Calculated properties

| crystal | space group | functional | remark | result |
|---|---|---|---|---|
| CaAl2O4 | P21/m, no. 11 | r2SCAN | - | highest phonon frequency ω_max 843 1/cm; highest zone-center longitudinal optical phonon frequency 843 1/cm; phonon band center 445 1/cm; Debye temperature from the mean phonon frequency 853 K; largest phonon band gap 0 1/cm; zero-point vibrational energy 82.7 meV atom⁻¹ |
| V2P | Pnma, no. 62 | r2SCAN | - | highest phonon frequency ω_max 508 1/cm; phonon band center 278 1/cm; Debye temperature from the mean phonon frequency 534 K; largest phonon band gap 20 1/cm; zero-point vibrational energy 51.8 meV atom⁻¹; mass-specific isochoric heat capacity at 298 K 0.479 kJ/(kg K) |
| Cs5As2Br12 | R-3m, no. 166 | r2SCAN+rVV10 | may be too low, without LO-TO splitting | highest phonon frequency ω_max 218 1/cm |
| Sr2Pd2In | C2/c, no. 15 | r2SCAN | - | highest phonon frequency ω_max 164 1/cm; phonon band center 100 1/cm; Debye temperature from the mean phonon frequency 192 K; largest phonon band gap 12 1/cm; zero-point vibrational energy 18.6 meV atom⁻¹; mass-specific isochoric heat capacity at 298 K 0.243 kJ/(kg K) |
| Na2SrMgBi2 | Pmc21, no. 26 | r2SCAN+rVV10 | - | highest phonon frequency ω_max 255 1/cm; highest zone-center longitudinal optical phonon frequency 237 1/cm; phonon band center 115 1/cm; Debye temperature from the mean phonon frequency 221 K; largest phonon band gap 10 1/cm; zero-point vibrational energy 21.5 meV atom⁻¹ |
| K2Bi8Se13 | C2/m, no. 12 | r2SCAN+rVV10 | - | highest phonon frequency ω_max 196 1/cm; highest zone-center longitudinal optical phonon frequency 196 1/cm; phonon band center 104 1/cm; Debye temperature from the mean phonon frequency 199 K; largest phonon band gap 0 1/cm; zero-point vibrational energy 19.3 meV atom⁻¹ |
| AgZnPO4 | P21/c, no. 14 | r2SCAN | - | highest phonon frequency ω_max 1109 1/cm; highest zone-center longitudinal optical phonon frequency 1109 1/cm; phonon band center 415 1/cm; Debye temperature from the mean phonon frequency 796 K; largest phonon band gap 306 1/cm; zero-point vibrational energy 77.1 meV atom⁻¹ |
| Ba10MnRu4O20 | I4/mmm, no. 139 | r2SCAN+U | may be too low, without LO-TO splitting | highest phonon frequency ω_max 621 1/cm |
| V2O5 | P21/c, no. 14 | r2SCAN+rVV10 | - | highest phonon frequency ω_max 1094 1/cm; highest zone-center longitudinal optical phonon frequency 1094 1/cm |
| Ca7IrN6 | Ibam, no. 72 | r2SCAN | - | highest phonon frequency ω_max 699 1/cm; phonon band center 287 1/cm; Debye temperature from the mean phonon frequency 551 K; largest phonon band gap 70 1/cm; zero-point vibrational energy 53.4 meV atom⁻¹; mass-specific isochoric heat capacity at 298 K 0.525 kJ/(kg K) |
| ordered Mg0.5Hg0.5Se | P21/m, no. 11 | r2SCAN+rVV10 | - | highest phonon frequency ω_max 325 1/cm; highest zone-center longitudinal optical phonon frequency 325 1/cm; phonon band center 136 1/cm; Debye temperature from the mean phonon frequency 261 K; largest phonon band gap 0 1/cm; zero-point vibrational energy 25.3 meV atom⁻¹ |
| BaTb2NiO5 | Immm, no. 71 | r2SCAN+U | - | highest phonon frequency ω_max 791 1/cm; highest zone-center longitudinal optical phonon frequency 791 1/cm; phonon band center 277 1/cm; Debye temperature from the mean phonon frequency 531 K; largest phonon band gap 144 1/cm; zero-point vibrational energy 51.5 meV atom⁻¹ |
| Sr8AlRh3O16 | I-42m | r2SCAN | has imaginary modes; may be too low, without LO-TO splitting | highest phonon frequency ω_max 754 1/cm |
| BaPtGe3 | I4mm, no. 107 | r2SCAN | - | highest phonon frequency ω_max 225 1/cm; phonon band center 128 1/cm; Debye temperature from the mean phonon frequency 245 K; largest phonon band gap 0 1/cm; zero-point vibrational energy 23.7 meV atom⁻¹; mass-specific isochoric heat capacity at 298 K 0.219 kJ/(kg K) |
| ZnPdPt2O6 | Cmmm | r2SCAN | - | highest phonon frequency ω_max 756 1/cm; highest zone-center longitudinal optical phonon frequency 739 1/cm; phonon band center 391 1/cm; Debye temperature from the mean phonon frequency 751 K; largest phonon band gap 0 1/cm; zero-point vibrational energy 72.8 meV atom⁻¹ |
| Sr2MnHfSe5 | Cmc21, no. 36 | r2SCAN+rVV10 | - | highest phonon frequency ω_max 281 1/cm; highest zone-center longitudinal optical phonon frequency 281 1/cm; phonon band center 131 1/cm; Debye temperature from the mean phonon frequency 251 K; largest phonon band gap 21 1/cm; zero-point vibrational energy 24.3 meV atom⁻¹ |
| Er6Cu16Al7 | Fm-3m | r2SCAN | - | highest phonon frequency ω_max 340 1/cm; phonon band center 170 1/cm; Debye temperature from the mean phonon frequency 326 K; largest phonon band gap 72 1/cm; zero-point vibrational energy 31.6 meV atom⁻¹; mass-specific isochoric heat capacity at 298 K 0.307 kJ/(kg K) |
| K4PbO4 | P-1, no. 2 | r2SCAN | - | highest phonon frequency ω_max 581 1/cm; highest zone-center longitudinal optical phonon frequency 581 1/cm; phonon band center 209 1/cm; Debye temperature from the mean phonon frequency 400 K; largest phonon band gap 178 1/cm; zero-point vibrational energy 38.8 meV atom⁻¹ |
| CaMg5As4 | P-3m1, no. 164 | r2SCAN | - | highest phonon frequency ω_max 347 1/cm; highest zone-center longitudinal optical phonon frequency 320 1/cm; phonon band center 188 1/cm; Debye temperature from the mean phonon frequency 361 K; largest phonon band gap 0 1/cm; zero-point vibrational energy 35.0 meV atom⁻¹ |
| YWO4 | C2, no. 5 | r2SCAN+U | - | highest phonon frequency ω_max 860 1/cm; highest zone-center longitudinal optical phonon frequency 860 1/cm; phonon band center 360 1/cm; Debye temperature from the mean phonon frequency 690 K; largest phonon band gap 21 1/cm; zero-point vibrational energy 66.9 meV atom⁻¹ |
| AuSeO3 | P-1 | r2SCAN+rVV10 | - | highest phonon frequency ω_max 836 1/cm; highest zone-center longitudinal optical phonon frequency 836 1/cm; phonon band center 350 1/cm; Debye temperature from the mean phonon frequency 671 K; largest phonon band gap 95 1/cm; zero-point vibrational energy 65.0 meV atom⁻¹ |
| BaBi2O6 | P-31m | r2SCAN | - | highest phonon frequency ω_max 585 1/cm; phonon band center 305 1/cm; Debye temperature from the mean phonon frequency 584 K; largest phonon band gap 87 1/cm; zero-point vibrational energy 56.6 meV atom⁻¹; mass-specific isochoric heat capacity at 298 K 0.278 kJ/(kg K) |
| ganomalite (Ca5Pb9MnSi9O33) | - | r2SCAN+U | - | highest phonon frequency ω_max 1074 1/cm; phonon band center 389 1/cm; Debye temperature from the mean phonon frequency 747 K; largest phonon band gap 132 1/cm; zero-point vibrational energy 72.4 meV atom⁻¹; mass-specific isochoric heat capacity at 298 K 0.358 kJ/(kg K) |
| MnOF3 | C2/c, no. 15 | r2SCAN+U+rVV10 | has imaginary modes; may be too low, without LO-TO splitting | highest phonon frequency ω_max 1605 1/cm |